Relaxed structures from a DFT study of an α-In2Se3-type monolayer of In2S2Se (S-In-Se-In-S from the bottom)

They can include metastable forms, forms that only their symmetry keeps from distorting, and reference structures, such as a clean host or a free molecule. Many lattices were held, and may come from another functional.

A free-standing sheet (2 In, 2 S and 1 Se atoms), relaxed in r2SCAN+rVV10 with the lattice free:
5
Lattice="3.3878 -1.956 0 3.3878 1.956 0 0 0 21" pbc="T T F"
S 0 0 7.227
In 2.259 0 8.353
Se 2.259 0 10.855
In 4.517 0 12.584
S 0 0 13.773

A free-standing sheet (2 In, 2 S and 1 Se atoms), relaxed in r2SCAN+rVV10:
5
Lattice="3.3878 -1.956 0 3.3878 1.956 0 0 0 21" pbc="T T F"
S 5.421 0 7.453
In 0.903 0 8.623
Se 3.162 0 10.5
In 5.421 0 12.377
S 0.903 0 13.547

A free-standing sheet (2 In, 2 S and 1 Se atoms), relaxed in r2SCAN+rVV10:
5
Lattice="3.3878 -1.956 0 3.3878 1.956 0 0 0 21" pbc="T T F"
S 0 0 7.233
In 2.259 0 8.359
Se 2.259 0 10.861
In 4.517 0 12.59
S 3.387 -1.956 13.779

A free-standing sheet (2 In, 2 S and 1 Se atoms), relaxed in r2SCAN+rVV10:
5
Lattice="3.3878 -1.956 0 3.3878 1.956 0 0 0 21" pbc="T T F"
S 5.5 0 7.418
In 0.966 0 8.582
Se 2.856 0 10.504
In 5.521 0 12.411
S 0.966 0 13.585

A free-standing sheet (2 In, 2 S and 1 Se atoms), relaxed in r2SCAN+rVV10:
5
Lattice="3.3878 -1.956 0 3.3878 1.956 0 0 0 21" pbc="T T F"
S 2.71 0 7.228
In 4.969 0 8.353
Se 4.969 0 10.855
In 2.71 0 12.584
S 0.452 0 13.772

A free-standing sheet (2 In, 2 S and 1 Se atoms), relaxed in r2SCAN+rVV10 with the lattice free:
5
Lattice="3.3336 -1.9247 0 3.3336 1.9247 0 0 0 21" pbc="T T F"
S 5.334 0 7.407
In 0.889 0 8.61
Se 3.111 0 10.5
In 5.334 0 12.39
S 0.889 0 13.593

A free-standing sheet (2 In, 2 S and 1 Se atoms), relaxed in r2SCAN+rVV10 with the lattice free:
5
Lattice="3.3753 -1.9488 0 3.3461 1.8982 0 0 0 21" pbc="T T F"
S 5.43 -0.092 7.384
In 0.939 -0.097 8.578
Se 2.872 0.129 10.5
In 5.477 -0.033 12.422
S 0.967 -0.027 13.616

A free-standing sheet (2 In, 2 S and 1 Se atoms), relaxed in r2SCAN+rVV10 with the lattice free:
5
Lattice="3.37 -1.9171 0 3.37 1.9171 0 0 0 21" pbc="T T F"
S 5.449 0 7.388
In 0.931 0 8.581
Se 2.852 0 10.495
In 5.516 0 12.421
S 0.979 0 13.616

A free-standing sheet (2 In, 2 S and 1 Se atoms), relaxed in r2SCAN+rVV10 with the lattice free:
5
Lattice="3.39 -1.9572 0 3.39 1.9572 0 0 0 21" pbc="T T F"
S 2.712 0 7.23
In 4.972 0 8.353
Se 4.972 0 10.856
In 2.712 0 12.584
S 0.452 0 13.77

A free-standing sheet (2 In, 2 S and 1 Se atoms), relaxed in r2SCAN+rVV10:
5
Lattice="3.3878 -1.956 0 3.3878 1.956 0 0 0 21" pbc="T T F"
S 5.483 -0.036 7.416
In 0.96 -0.067 8.586
Se 2.895 0.154 10.5
In 5.507 -0.015 12.414
S 0.966 -0.036 13.584

A free-standing sheet (2 In, 2 S and 1 Se atoms), relaxed in r2SCAN+rVV10 while held at one point of the path of reversal:
5
Lattice="3.3878 -1.956 0 3.3878 1.956 0 0 0 21" pbc="T T F"
S 5.474 -0.054 7.421
In 0.964 -0.089 8.593
Se 2.954 0.22 10.505
In 5.471 -0.029 12.419
S 0.947 -0.048 13.585

A free-standing sheet (2 In, 2 S and 1 Se atoms), relaxed in r2SCAN+rVV10 while held at one point of the path of reversal:
5
Lattice="3.3878 -1.956 0 3.3878 1.956 0 0 0 21" pbc="T T F"
S 5.408 -0.071 7.424
In 0.878 -0.05 8.591
Se 3.393 0.188 10.502
In 5.327 -0.051 12.418
S 0.804 -0.015 13.588

A free-standing sheet (2 In, 2 S and 1 Se atoms), relaxed in r2SCAN+rVV10:
5
Lattice="3.3878 -1.956 0 3.3878 1.956 0 0 0 21" pbc="T T F"
S 4.969 0.782 7.227
In 3.84 -1.174 8.416
Se 2.71 0.782 10.145
In 2.71 0.782 12.647
S 4.969 0.782 13.773

A free-standing sheet (2 In, 2 S and 1 Se atoms), relaxed in r2SCAN with the lattice free:
5
Lattice="3.405 -1.9659 0 3.405 1.9659 0 0 0 21" pbc="T T F"
S 0 0 7.247
In 2.27 0 8.362
Se 2.27 0 10.869
In 4.54 0 12.598
S 0 0 13.778

A free-standing sheet (2 In, 2 S and 1 Se atoms), relaxed in r2SCAN:
5
Lattice="3.405 -1.9659 0 3.405 1.9659 0 0 0 21" pbc="T T F"
S 5.448 0 7.458
In 0.908 0 8.619
Se 3.178 0 10.5
In 5.448 0 12.381
S 0.908 0 13.542

A free-standing sheet (2 In, 2 S and 1 Se atoms), relaxed in r2SCAN:
5
Lattice="3.405 -1.9659 0 3.405 1.9659 0 0 0 21" pbc="T T F"
S 0.004 0.001 7.24
In 2.275 0.001 8.355
Se 2.268 -0.001 10.862
In 4.537 -0.001 12.592
S 6.806 0 13.772

A free-standing sheet (2 In, 2 S and 1 Se atoms), relaxed in r2SCAN:
5
Lattice="3.405 -1.9659 0 3.405 1.9659 0 0 0 21" pbc="T T F"
S 5.549 0 7.414
In 0.989 0 8.568
Se 2.839 0 10.508
In 5.548 0 12.422
S 0.965 0 13.588

A free-standing sheet (2 In, 2 S and 1 Se atoms), relaxed in r2SCAN:
5
Lattice="3.405 -1.9659 0 3.405 1.9659 0 0 0 21" pbc="T T F"
S 2.724 0 7.235
In 4.994 0 8.349
Se 4.994 0 10.857
In 2.724 0 12.586
S 0.454 0 13.765

A free-standing sheet (2 In, 2 S and 1 Se atoms), relaxed in r2SCAN with the lattice free:
5
Lattice="3.3473 -1.9325 0 3.3473 1.9325 0 0 0 21" pbc="T T F"
S 5.356 0 7.41
In 0.893 0 8.606
Se 3.124 0 10.5
In 5.356 0 12.394
S 0.893 0 13.59

A free-standing sheet (2 In, 2 S and 1 Se atoms), relaxed in r2SCAN with the lattice free:
5
Lattice="3.3978 -1.9617 0 3.3625 1.9006 0 0 0 21" pbc="T T F"
S 5.466 -0.106 7.382
In 0.948 -0.112 8.566
Se 2.859 0.142 10.5
In 5.522 -0.037 12.434
S 0.98 -0.03 13.618

A free-standing sheet (2 In, 2 S and 1 Se atoms), relaxed in r2SCAN with the lattice free:
5
Lattice="3.39 -1.9246 0 3.39 1.9246 0 0 0 21" pbc="T T F"
S 5.494 0 7.385
In 0.946 0 8.568
Se 2.837 0 10.497
In 5.557 0 12.432
S 0.986 0 13.618

A free-standing sheet (2 In, 2 S and 1 Se atoms), relaxed in r2SCAN with the lattice free:
5
Lattice="3.4068 -1.9669 0 3.4068 1.9669 0 0 0 21" pbc="T T F"
S 2.725 0 7.237
In 4.997 0 8.349
Se 4.997 0 10.857
In 2.725 0 12.585
S 0.454 0 13.763

A free-standing sheet (2 In, 2 S and 1 Se atoms), relaxed in r2SCAN:
5
Lattice="3.405 -1.9659 0 3.405 1.9659 0 0 0 21" pbc="T T F"
S 5.521 -0.032 7.414
In 0.973 -0.07 8.574
Se 2.883 0.17 10.5
In 5.541 -0.021 12.426
S 0.972 -0.047 13.586

A free-standing sheet (2 In, 2 S and 1 Se atoms), relaxed in r2SCAN while held at one point of the path of reversal:
5
Lattice="3.405 -1.9659 0 3.405 1.9659 0 0 0 21" pbc="T T F"
S 5.52 -0.035 7.418
In 0.972 -0.074 8.579
Se 2.884 0.174 10.504
In 5.541 -0.02 12.431
S 0.973 -0.045 13.591

A free-standing sheet (2 In, 2 S and 1 Se atoms), relaxed in r2SCAN while held at one point of the path of reversal:
5
Lattice="3.405 -1.9659 0 3.405 1.9659 0 0 0 21" pbc="T T F"
S 5.429 -0.088 7.42
In 0.875 -0.063 8.576
Se 3.435 0.209 10.505
In 5.349 -0.05 12.431
S 0.802 -0.008 13.592

A free-standing sheet (2 In, 2 S and 1 Se atoms), relaxed in r2SCAN:
5
Lattice="3.405 -1.9659 0 3.405 1.9659 0 0 0 21" pbc="T T F"
S 4.994 0.786 7.234
In 3.859 -1.18 8.414
Se 2.724 0.786 10.144
In 2.724 0.786 12.65
S 4.994 0.786 13.766

A free-standing sheet (2 In, 2 S and 1 Se atoms), relaxed in PBEsol with the lattice free:
5
Lattice="3.3797 -1.9513 0 3.3797 1.9513 0 0 0 21" pbc="T T F"
S 0 0 7.237
In 2.253 0 8.371
Se 2.253 0 10.88
In 4.506 0 12.586
S 0 0 13.78

A free-standing sheet (2 In, 2 S and 1 Se atoms), relaxed in PBEsol:
5
Lattice="3.3797 -1.9513 0 3.3797 1.9513 0 0 0 21" pbc="T T F"
S 5.408 0 7.461
In 0.901 0 8.636
Se 3.154 0 10.5
In 5.408 0 12.364
S 0.901 0 13.539

A free-standing sheet (2 In, 2 S and 1 Se atoms), relaxed in PBEsol:
5
Lattice="3.3797 -1.9513 0 3.3797 1.9513 0 0 0 21" pbc="T T F"
S 0 0 7.234
In 2.254 0 8.368
Se 2.253 0 10.877
In 4.506 0 12.583
S 3.379 -1.951 13.778

A free-standing sheet (2 In, 2 S and 1 Se atoms), relaxed in PBEsol:
5
Lattice="3.3797 -1.9513 0 3.3797 1.9513 0 0 0 21" pbc="T T F"
S 5.476 0 7.43
In 0.952 0 8.6
Se 2.863 0 10.501
In 5.511 0 12.395
S 0.97 0 13.574

A free-standing sheet (2 In, 2 S and 1 Se atoms), relaxed in PBEsol:
5
Lattice="3.3797 -1.9513 0 3.3797 1.9513 0 0 0 21" pbc="T T F"
S 2.704 0 7.23
In 4.957 0 8.362
Se 4.957 0 10.871
In 2.704 0 12.577
S 0.451 0 13.77

A free-standing sheet (2 In, 2 S and 1 Se atoms), relaxed in PBEsol with the lattice free:
5
Lattice="3.3235 -1.9188 0 3.3235 1.9188 0 0 0 21" pbc="T T F"
S 5.318 0 7.412
In 0.886 0 8.622
Se 3.102 0 10.5
In 5.318 0 12.378
S 0.886 0 13.588

A free-standing sheet (2 In, 2 S and 1 Se atoms), relaxed in PBEsol with the lattice free:
5
Lattice="3.362 -1.9411 0 3.3351 1.8944 0 0 0 21" pbc="T T F"
S 5.409 -0.085 7.391
In 0.933 -0.089 8.592
Se 2.875 0.123 10.5
In 5.45 -0.031 12.408
S 0.96 -0.027 13.609

A free-standing sheet (2 In, 2 S and 1 Se atoms), relaxed in PBEsol with the lattice free:
5
Lattice="3.3586 -1.9111 0 3.3586 1.9111 0 0 0 21" pbc="T T F"
S 5.426 0 7.395
In 0.922 0 8.595
Se 2.855 0 10.493
In 5.494 0 12.407
S 0.976 0 13.609

A free-standing sheet (2 In, 2 S and 1 Se atoms), relaxed in PBEsol with the lattice free:
5
Lattice="3.3825 -1.9529 0 3.3825 1.9529 0 0 0 21" pbc="T T F"
S 2.706 0 7.232
In 4.961 0 8.363
Se 4.961 0 10.872
In 2.706 0 12.576
S 0.451 0 13.768

A free-standing sheet (2 In, 2 S and 1 Se atoms), relaxed in PBEsol:
5
Lattice="3.3797 -1.9513 0 3.3797 1.9513 0 0 0 21" pbc="T T F"
S 5.466 -0.038 7.428
In 0.952 -0.068 8.602
Se 2.899 0.147 10.5
In 5.492 -0.01 12.398
S 0.963 -0.031 13.572

A free-standing sheet (2 In, 2 S and 1 Se atoms), relaxed in PBEsol while held at one point of the path of reversal:
5
Lattice="3.3797 -1.9513 0 3.3797 1.9513 0 0 0 21" pbc="T T F"
S 5.457 -0.056 7.432
In 0.957 -0.088 8.609
Se 2.96 0.213 10.506
In 5.455 -0.025 12.403
S 0.944 -0.044 13.574

A free-standing sheet (2 In, 2 S and 1 Se atoms), relaxed in PBEsol while held at one point of the path of reversal:
5
Lattice="3.3797 -1.9513 0 3.3797 1.9513 0 0 0 21" pbc="T T F"
S 5.397 -0.065 7.435
In 0.879 -0.044 8.608
Se 3.374 0.176 10.501
In 5.318 -0.051 12.402
S 0.804 -0.017 13.577

A free-standing sheet (2 In, 2 S and 1 Se atoms), relaxed in PBEsol:
5
Lattice="3.3797 -1.9513 0 3.3797 1.9513 0 0 0 21" pbc="T T F"
S 4.957 0.781 7.229
In 3.83 -1.171 8.423
Se 2.704 0.781 10.129
In 2.704 0.781 12.638
S 4.957 0.781 13.771

A free-standing sheet (2 In, 2 S and 1 Se atoms), relaxed in LDA with the lattice free:
5
Lattice="3.3491 -1.9336 0 3.3491 1.9336 0 0 0 21" pbc="T T F"
S 0 0 7.257
In 2.233 0 8.386
Se 2.233 0 10.878
In 4.466 0 12.571
S 0 0 13.762

A free-standing sheet (2 In, 2 S and 1 Se atoms), relaxed in LDA:
5
Lattice="3.3491 -1.9336 0 3.3491 1.9336 0 0 0 21" pbc="T T F"
S 5.359 0 7.48
In 0.893 0 8.652
Se 3.126 0 10.5
In 5.359 0 12.348
S 0.893 0 13.52

A free-standing sheet (2 In, 2 S and 1 Se atoms), relaxed in LDA:
5
Lattice="3.3491 -1.9336 0 3.3491 1.9336 0 0 0 21" pbc="T T F"
S 0 0 7.254
In 2.233 0 8.383
Se 2.233 0 10.874
In 4.465 0 12.567
S 3.349 -1.933 13.758

A free-standing sheet (2 In, 2 S and 1 Se atoms), relaxed in LDA:
5
Lattice="3.3491 -1.9336 0 3.3491 1.9336 0 0 0 21" pbc="T T F"
S 5.418 0 7.454
In 0.937 0 8.621
Se 2.856 0 10.5
In 5.457 0 12.376
S 0.961 0 13.55

A free-standing sheet (2 In, 2 S and 1 Se atoms), relaxed in LDA:
5
Lattice="3.3491 -1.9336 0 3.3491 1.9336 0 0 0 21" pbc="T T F"
S 2.679 0 7.249
In 4.912 0 8.377
Se 4.912 0 10.868
In 2.679 0 12.561
S 0.447 0 13.751

A free-standing sheet (2 In, 2 S and 1 Se atoms), relaxed in LDA with the lattice free:
5
Lattice="3.2966 -1.9033 0 3.2966 1.9033 0 0 0 21" pbc="T T F"
S 5.274 0 7.434
In 0.879 0 8.638
Se 3.077 0 10.5
In 5.274 0 12.362
S 0.879 0 13.566

A free-standing sheet (2 In, 2 S and 1 Se atoms), relaxed in LDA with the lattice free:
5
Lattice="3.3301 -1.9226 0 3.3064 1.8815 0 0 0 21" pbc="T T F"
S 5.358 -0.075 7.416
In 0.924 -0.078 8.612
Se 2.866 0.114 10.5
In 5.392 -0.03 12.388
S 0.945 -0.026 13.584

A free-standing sheet (2 In, 2 S and 1 Se atoms), relaxed in LDA with the lattice free:
5
Lattice="3.3298 -1.9225 0 3.3063 1.8818 0 0 0 21" pbc="T T F"
S 5.249 -0.011 7.416
In 0.803 -0.008 8.613
Se 3.327 -0.152 10.5
In 5.27 0.04 12.387
S 0.836 0.036 13.584

A free-standing sheet (2 In, 2 S and 1 Se atoms), relaxed in LDA with the lattice free:
5
Lattice="3.3281 -1.8958 0 3.3281 1.8958 0 0 0 21" pbc="T T F"
S 5.372 0 7.418
In 0.912 0 8.615
Se 2.845 0 10.493
In 5.438 0 12.388
S 0.964 0 13.585

A free-standing sheet (2 In, 2 S and 1 Se atoms), relaxed in LDA with the lattice free:
5
Lattice="3.3518 -1.9351 0 3.3518 1.9351 0 0 0 21" pbc="T T F"
S 2.681 0 7.252
In 4.916 0 8.377
Se 4.916 0 10.869
In 2.681 0 12.56
S 0.447 0 13.748

A free-standing sheet (2 In, 2 S and 1 Se atoms), relaxed in LDA:
5
Lattice="3.3491 -1.9336 0 3.3491 1.9336 0 0 0 21" pbc="T T F"
S 5.411 -0.038 7.451
In 0.94 -0.064 8.622
Se 2.888 0.137 10.5
In 5.438 -0.008 12.378
S 0.952 -0.027 13.549

A free-standing sheet (2 In, 2 S and 1 Se atoms), relaxed in LDA:
5
Lattice="3.3491 -1.9336 0 3.3491 1.9336 0 0 0 21" pbc="T T F"
S 5.3 0.029 7.451
In 0.816 0.01 8.622
Se 3.363 -0.137 10.5
In 5.311 0.061 12.378
S 0.839 0.036 13.549

A free-standing sheet (2 In, 2 S and 1 Se atoms), relaxed in LDA while held at one point of the path of reversal:
5
Lattice="3.3491 -1.9336 0 3.3491 1.9336 0 0 0 21" pbc="T T F"
S 5.403 -0.055 7.456
In 0.944 -0.083 8.629
Se 2.951 0.203 10.506
In 5.399 -0.024 12.383
S 0.932 -0.041 13.55

A free-standing sheet (2 In, 2 S and 1 Se atoms), relaxed in LDA while held at one point of the path of reversal:
5
Lattice="3.3491 -1.9336 0 3.3491 1.9336 0 0 0 21" pbc="T T F"
S 5.301 0.03 7.456
In 0.817 0.013 8.627
Se 3.358 -0.141 10.505
In 5.312 0.062 12.382
S 0.841 0.036 13.553

A free-standing sheet (2 In, 2 S and 1 Se atoms), relaxed in LDA while held at one point of the path of reversal:
5
Lattice="3.3491 -1.9336 0 3.3491 1.9336 0 0 0 21" pbc="T T F"
S 5.348 -0.059 7.459
In 0.873 -0.04 8.628
Se 3.329 0.162 10.502
In 5.276 -0.046 12.382
S 0.804 -0.017 13.553

A free-standing sheet (2 In, 2 S and 1 Se atoms), relaxed in LDA:
5
Lattice="3.3491 -1.9336 0 3.3491 1.9336 0 0 0 21" pbc="T T F"
S 4.912 0.773 7.248
In 3.796 -1.16 8.439
Se 2.679 0.773 10.132
In 2.679 0.773 12.623
S 4.912 0.773 13.752

A free-standing sheet (2 In, 2 S and 1 Se atoms), loosely relaxed in r2SCAN+rVV10:
5
Lattice="3.3878 -1.956 0 3.3878 1.956 0 0 0 21" pbc="T T F"
S 5.536 -0.083 7.417
In 0.993 -0.06 8.586
Se 3.607 0.108 10.499
In 5.54 -0.112 12.414
S 1.016 -0.079 13.583

A free-standing sheet (6 In, 6 S and 3 Se atoms), loosely relaxed in r2SCAN+rVV10:
15
Lattice="10.1635 -5.8679 0 3.3878 1.956 0 0 0 21" pbc="T T F"
S 12.043 -3.882 7.412
S 8.69 -1.894 7.42
S 5.21 0.011 7.433
In 7.555 -3.9 8.575
In 4.117 -1.961 8.59
In 0.745 0.013 8.607
Se 9.471 -3.666 10.497
Se 6.331 -1.547 10.516
Se 2.73 0.287 10.505
In 12.074 -3.829 12.413
In 8.509 -1.969 12.414
In 5.364 0.124 12.435
S 7.403 -3.931 13.571
S 4.225 -1.857 13.59
S 0.761 0.065 13.587
